{"formula": "the aqueous reaction CH3C(O)OOH + [SiH2(BH3)(SiH2OH)]⁻ → CH3COOH + [SiH2(BH3)(OSiH2OH)]⁻", "case": "undissociated molecules at 1 mol/L in pure water, no explicit solvent", "xc": "PBE0-D3(BJ)/SMD//B3LYP-D4", "remark": "checked against only a few measurements", "free-energy change ΔG from reactants to products at 25 °C [kJ mol⁻¹]": -507.8}
{"formula": "the gas-phase dissociative ionization e⁻ + (SiCl3)2O → SiCl3OSiCl2⁺ (rearranged) + Cl + 2 e⁻", "case": "parent molecule: hexachlorodisiloxane", "xc": "r2SCAN-D4//ωB97X-D3(BJ)", "remark": "not checked against measurements", "thermodynamic threshold (T = 0 K) [eV]": 11.92}
{"formula": "gaseous SiHFBr2", "case": "name: dibromofluorosilane", "xc": "PBE0-D3(BJ)//ωB97X-D3(BJ)", "first vertical ionization energy [eV]": 10.81, "first adiabatic ionization energy [eV]": 10.43}
{"formula": "α-Al2O3", "sg": "R-3c, #167", "case": "F dopant on an O site (F_O), most stable geometry for each charge state", "xc": "DFT (r2SCAN)", "remark": "not checked against measurements", "(-1/+1) charge transition level above the VBM [eV]": 6.78, "d(E_T − E_V)/dp, +1/-1 level [meV/GPa]": 18, "linear pressure coefficient of E_CBM − ε(+1/-1) [meV/GPa]": 31}
{"formula": "an isolated pair of neutral In and Cs atoms", "case": "lowest electronic state found, head-on collision, by centre-of-mass energy", "xc": "scalar-relativistic LDA", "remark": "not checked against measurements", "classical turning point at 1 eV [Å]": 2.449, "classical turning point at 3 eV [Å]": 2.231, "classical turning point at 10 eV [Å]": 1.916, "classical turning point at 30 eV [Å]": 1.603, "classical turning point at 100 eV [Å]": 1.269, "classical turning point at 300 eV [Å]": 1.002}
{"formula": "amorphous InGaZnO4 with a surface OH density of 6.9 nm⁻²", "case": "Si atom (in Cl5Si2; bonded to 2 Cl and Si, and to O of the surface) of reacted Si2Cl6 (split into Cl5Si2 (on O) and Cl (on Ga)), adsorbate coverage of 0.86 per nm²", "xc": "PBEsol ΔSCF on r2SCAN+rVV10 geometries", "remark": "not checked against measurements; one small patch, and a learned potential made the glass; the surface is metastable, as it has a lower form; other products may be lower", "Si 2p3/2 binding energy shift relative to Si bonded to 3 Cl and Si in gas-phase Si2Cl6 [eV]": -1.80}
{"formula": "methylated amorphous SiO2 (a model of SiOCH), with 2.8 Si-CH3 and 1.4 OH per nm²", "case": "reaction [C8H17O3P]H* + Ru(EtCp)2 → [C8H17O3P]Ru(EtCp)* + EtCpH (Ru(EtCp)2 = bis(ethylcyclopentadienyl)ruthenium) at a full inhibitor layer of octylphosphonic acid (bound by OctPO3H2 + OH* → PC8H18O3* + H2O; 0.7 per nm²), 1.45 nm² cell", "xc": "ωB97M-V//r2SCAN+rVV10", "remark": "not checked against measurements; one patch of a glass that a learned potential made; the slab may have a lower form", "reaction energy with the products still adsorbed, referenced to the separated reactants [eV]": 0.36}
{"formula": "O diffusion toward the bulk at the W(110) surface", "case": "1.8 O atoms/nm², from its most stable site on the surface to that 2.15 to 4.3 Å deep", "xc": "BEEF-vdW + harmonic transition-state theory on rescaled rev-vdW-DF2 geometries and vibrations", "decimal logarithm of the rate constant k in reciprocal seconds at 200 °C": -46.6, "decimal logarithm of the rate constant k in reciprocal seconds at 300 °C": -36.3, "decimal logarithm of the rate constant k in reciprocal seconds at 400 °C": -29.0}
{"formula": "C-doped Σ3 (111)[1-10] symmetric tilt grain boundary of fcc Ir", "case": "substitutional at an Ir site 3.3 Å from the GB plane, one solute per 0.77 nm²", "xc": "DFT (r2SCAN)", "remark": "this method missed its lab check; the solute relaxes over 1 Å off that site", "solute trapping energy relative to an interstitial site in bulk Ir, negative if trapped [eV]": 0.43}
{"formula": "rutile TiO2", "case": "Ti vacancy (V_Ti), charge -1, spin 1/2, about C1 symmetry, nucleus: O with 3 Ti at 1.95 to 1.97 Å, 3.45 Å from the atom with the most spin", "xc": "hybrid DFT (HSE06)", "remark": "this charge is never the stable one; the state is in doubt", "¹⁷O isotropic hyperfine coupling constant [MHz]": -5.54, "¹⁷O dipolar hyperfine coupling T (A∥ = a_iso + 2T) [MHz]": -3.10, "¹⁷O quadrupole coupling constant [MHz]": 1.85, "η": 0.63, "spin density integrated over the atom's Voronoi cell [electrons]": 0.017, "local s-channel spin population (PAW-sphere projection) [electrons]": 0.001}
{"formula": "the gas-phase dissociative ionization e⁻ + IrCp(C2H4) → Ir(C2H4)⁺ + Cp + 2 e⁻", "xc": "r2SCAN-D4//ωB97X-D3(BJ)", "remark": "not checked against measurements", "thermodynamic threshold (T = 0 K) [eV]": 11.38}
{"formula": "wet-etch step in which aqueous HF2⁻ breaks the Ge-Si bond of the SiGe cluster model Ge(SiH3)2(OH)-SiH3", "case": "3 additional explicit water molecules, 1 M etchant, direct pathway without adduct formation", "xc": "PBE0-D3(BJ)/SMD//B3LYP-D4", "remark": "this method missed its lab check", "reactant-complex free energy at 25 °C, referenced to the free reactants [kJ mol⁻¹]": 19.2, "relative Gibbs energy of the post-reaction complex (25 °C, separated reactants as zero) [kJ mol⁻¹]": 23.2}
{"formula": "gas-phase reaction MoO2Br2 + SiF(OSiH3)3 → MoO(OSi(OSiH3)3)Br2F", "case": "second reactant: a molecular model of a fluoride; surface modeled: silica", "xc": "PW6B95-D3(BJ)//ωB97X-D3(BJ)", "remark": "not checked against measurements; the new group bends back onto the metal, which a surface may not allow", "molar reaction enthalpy Δ_rH at T = 298 K [kJ mol⁻¹]": -10.2}
{"formula": "MoF2* → MoF* + F* on Mo(110)", "xc": "harmonic transition-state theory on rev-vdW-DF2", "remark": "this method missed its lab check on barriers", "base-10 logarithm of the forward reaction rate constant in s⁻¹ at 200 °C": 4.0, "base-10 logarithm of the forward reaction rate constant in s⁻¹ at 300 °C": 5.7, "base-10 logarithm of the forward reaction rate constant in s⁻¹ at 400 °C": 6.9, "log10 of the reverse rate constant in s⁻¹ at 300 °C, per site at unit coverages": 7.3}
{"formula": "tetragonal P42/nmc HfO2 with B substituting 12.5% of the cation sites and charge-compensating vacancies on 3.12% of the O sites", "case": "fully relaxed Hf28B4O62 supercell, one special quasi-random structure", "xc": "r2SCAN+rVV10", "remark": "the tetragonal cell is distorted, and is tetragonal only on average", "mean Bader net atomic charge on boron [e]": 2.42, "mean Bader net atomic charge on hafnium [e]": 2.72, "mean Bader net atomic charge on oxygen [e]": -1.38}
{"formula": "reaction MoI4* + Si* → MoI3* + SiI* on Si-terminated hexagonal MoSi2(10-11)", "xc": "harmonic transition-state theory on optB88-vdW//rev-vdW-DF2", "remark": "the same calculation in rev-vdW-DF2 missed its lab check on barriers; the surface itself rearranges; a lower path, on which other bonds change too, may exist", "log10 of the forward rate constant in s⁻¹ at 200 °C, per site at unit coverages": 5.3, "log10 of the forward rate constant in s⁻¹ at 300 °C, per site at unit coverages": 6.6, "log10 of the forward rate constant in s⁻¹ at 400 °C, per site at unit coverages": 7.5, "log10 of the reverse rate constant in s⁻¹ at 300 °C, per site at unit coverages": 3.3}